First-principles data

1. amorphous InGaZnO4 of low density (5.53 g/cm³), Ga atom (bonded to 4 O at 1.76 to 1.93 Å), defect-free, quenched sample 7: LAK on r2SCAN geometries (remark: such values missed their lab check; a learned potential made the glass) ⁷¹Ga quadrupolar coupling constant C_Q -27.1 MHz
2. interstitial S at the asymmetric 70° grain boundary (10 -6 -4 1)/(8 -6 -2 -9) in hcp Ru, site ranked 25 of 76 from the most stable by a learned potential, 0.99 solute atoms per nm²: PBEsol + Landauer transport (remark: the same calculation in r2SCAN missed its lab check on pure metals' clean boundaries) ΔRA relative to the clean boundary 0.096 fΩ m², area-specific resistance 0.859 fΩ m², average probability that an electron coming from the (10 -6 -4 1) grain is reflected 54.7 %, average probability that an electron coming from the (8 -6 -2 -9) grain is reflected 60.2 %, ballistic Landauer conductance per unit area 0.6687 ×10¹⁵ S/m²
3. [TaO(OH)3(H2O)2](aq) + C4H6O4(aq) = [TaO(C4H5O4)(OH)2(H2O)2](aq) + H2O, ligand, in any protonation state: succinate: DLPNO-CCSD(T)/CBS//B3LYP-D4 plus ωB97M-V/SMD solvation with no outer waters (remark: not checked against measurements, and ωB97M-V/SMD's mean absolute error on binding constants is 8.1 log units) log K value for the reaction at 25 °C 3.0
4. polar orthorhombic (Pca21) HfO2 with Al on 12.5% of the cation sites and compensating vacancies on 3.12% of the O sites, with the dopants clustered on neighbouring sites, stress-free, Hf28Al4O62 cell, uniform polarization reversal with the polar and spacer layers swapping roles: r2SCAN+rVV10 anion switching displacement relative to the cations (mean) 0.471 Å, average effective charge carried by an anion during switching -1.95 e
5. P4mm PbTiO3(001) slab between two SrO-terminated SrRuO3(001) electrodes held at the same potential, 17 cation planes thick, ending in TiO2, cubic perovskite SrRuO3 strained to fit the film, abrupt single-domain model, with Hf in place of all the outermost cations at its top interface, polarized toward the top interface: r2SCAN+rVV10 (remark: not checked against measurements; a band edge is near the Fermi level in r2SCAN+rVV10, so carriers may spill into the film) out-of-plane polarisation P⊥ (film-centre structure, zero field) 59.5 μC cm⁻²
6. baddeleyite (ZrO2), arsenic on the oxygen site (As_{O}), charge 0, spin 1/2, on the O site with 3 Zr at a mean 2.09 Å, about C1 symmetry, nucleus: Zr with 6 O at 2.03 to 2.27 Å and 1 As at 2.83 Å, 2.83 Å from the atom with the most spin: PBEsol on HSE06 geometries (remark: this charge is never the stable one) ⁹¹Zr quadrupole coupling constant CQ -34.0 MHz, net spin within the atom's Voronoi cell 0.046 electrons
7. the gas-phase dissociation NiH(dmap) → Ni(dmap) + H, dmap: 1-dimethylamino-2-propoxo: PBE0-D3(BJ)//ωB97X-D3(BJ) (remark: not checked against measurements) bond dissociation energy (BDE) at 0 K 2.81 eV
8. gaseous W(PF3)2, name: bis(trifluorophosphine)tungsten: PBE0-D3(BJ)//ωB97X-D3(BJ) (remark: not checked against measurements; a ground state's spin is unsure) IP_ad 7.08 eV
9. scission of chemisorbed SiH3CH3 into adsorbed SiH2CH3 and adsorbed H on CsCl-type RuSi(110) with Ru/Si termination: harmonic transition-state theory on rev-vdW-DF2 (remark: this method missed its lab check on barriers; it probably has a faster way to split) decadic logarithm of the forward rate coefficient in s⁻¹ at 200 °C 10.0, decadic logarithm of the forward rate coefficient in s⁻¹ at 300 °C 10.6, decadic logarithm of the forward rate coefficient in s⁻¹ at 400 °C 11.1, log10(k_rev/s⁻¹) at 300 °C, per site at unit coverages 10.3, base-10 logarithm of the reactive sticking coefficient at 300 °C 0.0
10. β-ZrF4(-111), reaction Zr* + F* + Ga(NMe2)3(g) → Zr(NMe2)* + GaF(NMe2)2(g) at a top Zr atom (originally bonded to 6 F), 1.80 nm² cell: rev-vdW-DF2//r2SCAN+rVV10 (remark: not checked against measurements) reaction energy for uptake of the ligand 0.08 eV
11. diamond cubic Si, substitutional chlorine atom (Cl_{Si}), charge +2, spin 1/2, about C2v symmetry, nucleus: Si with 4 Si at 2.35 to 2.37 Å, 3.54 Å from the atom with the most spin, mean of 4 alike: DD-PBE0 on HSE06 geometries (remark: the isotropic part lacks core polarization) isotropic hyperfine constant a(²⁹Si) -12.5 MHz, axial component b of the ²⁹Si hyperfine tensor (A∥ = a + 2b) -0.79 MHz
12. antiparallel bilayer of BN in Ab Ac stacking, sites lettered from the bottom, anions in capitals: LDA (remark: not checked against measurements) energy relative to Ab Ba stacking 22.68 meV per unit cell, interlayer gap Δz between the interfacial atomic planes 3.540 Å
13. aqueous-phase reaction between HF and Hf(OH)3(OAl(OH)2(H2O)) producing Al(OH)3(H2O) and HfF(OH)3, undissociated molecules at 1 mol/L in pure water, no explicit solvent: ωB97M-V/SMD//B3LYP-D4 (remark: checked against only a few measurements; the continuum hydrates HF too weakly) free energy of reaction ΔGr (T = 25 °C) -42.3 kJ mol⁻¹, reaction electronic energy -20.5 kJ mol⁻¹
14. transition state of the gas-phase protolysis Rh(cod)Cp + HI → Rh(cod)I + CpH, singlet path; cod: 1,5-cyclooctadiene: ωB97X-D3(BJ) H···C separation in the nascent bond 1.37 Å, Mayer bond order of the forming H-C bond 0.43
15. the reaction Zn(C2H5)* + RhCl3* → Zn(C2H5)Cl* + RhCl2* on Rh(111): rev-vdW-DF2 (remark: this method missed its lab check; only an estimate, as no saddle converged; a reactant or product has no intact minimum) transition-state energy relative to the separately adsorbed reactants 0.02 eV
16. 4H-SiC in P63mc, tellurium on the carbon site (Te_{C}), 4H polytype, quasi-cubic (k) C site, neutral: r2SCAN tellurium–silicon distance for the 2 closest silicon neighbors 2.35 Å, Te–Si stretching force constant for the 2 nearest Si neighbors 14.3 eV/Å², Te–Si distance (3rd nearest Si atom) 2.36 Å, k_stretch(Te–Si) for the 3rd nearest Si 13.4 eV/Å², d(Te–Si) for the 4th nearest Si atom 2.50 Å, k_stretch(Te–Si) for the 4th nearest Si 6.5 eV/Å²